Simulation summary

InAlO₃ (space group R3, #146) / PBE+D4 (remark: doubtful: it includes the strain energy of another functional's geometry) / ΔE relative to the R32 ordered structure (75% unlike pairs) 0.941 meV per atom